Calculated properties

low-density amorphous InGaZnO4 (5.24 g/cm³), O atom (bonded to 2 In and 1 Ga; 2.80 Å from the defect) at interstitial H (charge +1; as a hydroxyl; nearest metals Zn at 2.4 Å, In at 2.6 Å, Zn at 2.6 Å, Zn at 2.8 Å and In at 2.9 Å) / HSE06 on r2SCAN geometries (remark: such values missed their lab check; a learned potential made the glass) / C_Q (e²qQ/h) of ¹⁷O 5.83 MHz
amorphous In-Ga-Zn oxide (In:Ga:Zn = 5:1:3), O atom (bonded to 3 In at 2.03 to 2.11 Å), defect-free, quenched sample 4 / LAK on r2SCAN geometries (remark: such values missed their lab check; a learned potential made the glass) / C_Q (e²qQ/h) of ¹⁷O 5.43 MHz
amorphous indium gallium zinc oxide with an atomic ratio of In:Ga:Zn = 4:2:3, O atom (bonded to 1 In, 1 Ga and 1 Zn at 1.81 to 2.23 Å), defect-free, melt-quenched sample 4 / HSE06 on r2SCAN geometries (remark: such values missed their lab check; a learned potential made the glass) / C_Q (e²qQ/h) of ¹⁷O 4.75 MHz
amorphous indium gallium zinc oxide with an atomic ratio of In:Ga:Zn = 1:2:1, O atom (bonded to 2 Ga and 1 Zn; 3.39 Å from the defect) at an O vacancy (charge +2; the missing O was bonded to 3 Ga; nearest metals Ga at 2.5 Å, Ga at 2.7 Å, Ga at 3.3 Å, Zn at 3.3 Å and Zn at 3.4 Å) / HSE06 on r2SCAN geometries (remark: such values missed their lab check; a learned potential made the glass; includes a lasting rearrangement of the glass) / C_Q (e²qQ/h) of ¹⁷O 4.86 MHz
amorphous indium gallium zinc oxide with an atomic ratio of In:Ga:Zn = 3:1:2, O atom (bonded to 2 In and 2 Zn; 3.18 Å from the defect) at an O vacancy holding one H (charge -1; as H on metal; the missing O was bonded to 3 In and 1 Zn; nearest metals Zn at 1.7 Å, In at 2.1 Å, In at 2.4 Å, In at 2.5 Å and In at 3.5 Å) / LAK on r2SCAN geometries (remark: such values missed their lab check; a learned potential made the glass; it may ionize in a larger cell; metals trap two of the electrons, and in HSE06 such forms are almost never as stable as charge +1; the sign means little, as η is near 1) / C_Q (e²qQ/h) of ¹⁷O -1.39 MHz
amorphous indium gallium zinc oxide with an atomic ratio of In:Ga:Zn = 1:3:2, O atom (bonded to 1 In, 2 Ga and 1 Zn; 3.96 Å from the defect) at an O vacancy holding one H (charge +1; as H on metal; the missing O was bonded to 1 Ga and 3 Zn; nearest metals Ga at 1.7 Å, Zn at 2.1 Å, Zn at 2.1 Å, Zn at 2.3 Å and Ga at 3.0 Å) / HSE06 on r2SCAN geometries (remark: such values missed their lab check; a learned potential made the glass) / C_Q (e²qQ/h) of ¹⁷O 4.17 MHz
amorphous In-Zn-O with In:Zn = 5:1, O atom (bonded to 3 In at 2.03 to 2.14 Å), defect-free, melt-quenched sample 2 / r2SCAN with semicore states (remark: such values missed their lab check; a learned potential made the glass) / C_Q (e²qQ/h) of ¹⁷O 5.22 MHz
amorphous In2O3, O atom (bonded to 4 In; 3.14 Å from the defect) at an O vacancy (charge 0; the missing O was bonded to 4 In; nearest metals In at 2.0 Å, In at 2.0 Å, In at 2.4 Å, In at 2.7 Å and In at 4.0 Å) / LAK on r2SCAN geometries (remark: such values missed their lab check; a learned potential made the glass; it may ionize in a larger cell) / C_Q (e²qQ/h) of ¹⁷O 0.80 MHz